Simulation summary

Crystal	Space group	Method	Calculated direct band gap [eV]
Li₂CuPuCl₈	P-1	DFT-HSE06	2.39